Calculated properties

According to GGA-PBEsol, the (0 0 1) facet of ZrGe₃ (space group Cmcm, #63) (slab thickness = 9.6 Å) has a surface energy of 1.21 J/m².
At the PBEsol+DMFT level, the (101̄0) facet of Hf₃Co₂Zn₃ (space group P6̄2m, #189) (slab thickness = 5.8 Å) shows a largest lasting moment of a d shell in the paramagnet of 0.223 μB, a largest instantaneous moment of a d shell of 1.417 μB and a mass enhancement of the quasiparticles of 1.179.
According to HSE06 hybrid DFT, CsMgInAs2 (space group C2/m) has a theoretical widest gap near the Fermi level of 1.341 eV and a theoretical gap between filled and empty levels of 1.341 eV.
At the r2SCAN-L level, a neutral Mo vacancy defect (Va_Mo) in V₂MoB₆ (space group P6/mmm, #191) (54-atom supercell) shows a density of states within about 0.4 eV of the Fermi level of 0.417 states/eV per atom.
According to r2SCAN meta-GGA, BaCoTaO5 (space group C2/c) has a volume of 14.4 Å³ per atom.
At the r2SCAN+D3(BJ) level, a two-dimensional (2D) nanosheet of TiMo₂S₆ (space group Cm, #8) (2 ML) shows a mean distance to the nearest neighbour of 2.394 Å, a height between the outermost atoms of 9.204 Å and a mean spacing of the layers of 6.047 Å.
At the vdW-DF3-opt1 level, a Hf-for-Ti substitution (Hf_Ti) (3-fold site) in Ti₂W₂C₃ (space group R3m, #160) (substituted fraction x = 1/8) (remark: doubtful: it includes the strain energy of another functional's geometry) shows a substitution energy of 0.17 eV.
According to GGA-PBEsol, Mn₃Al₉Ga (space group Cc, #9) (distant dopant pair) has a density of states within about 0.4 eV of the Fermi level of 0.522 states/eV per atom, a spin polarisation near the Fermi level of 8.53 %, a net spin moment of the cell of 3.926 μB, a largest spin moment on one atom of 0.921 μB and an interaction energy of the pair (negative for attraction) of 0.008 eV.
At the EAM (force field) level, the (101̄1) facet of MoNi₂ (space group P6/mmm, #191) (slab thickness = 10.2 Å) shows a surface energy of 1.81 J/m².
According to LDA+SOC, the (0 1 0) facet of HfVO₄ (space group P2/c, #13) (slab thickness = 5.1 Å) has a theoretical band gap of 0.00 eV.
According to HISS, the (0 1 0) facet of BaCuCrTe₃ (space group P2₁/m, #11) (slab thickness = 4.2 Å) has a largest spin moment on one atom of 3.687 μB.
According to r2SCAN meta-GGA, Ta₂CoIrGe₂ (space group Cmm2, #35) has a volume of 17.4 Å³ per atom.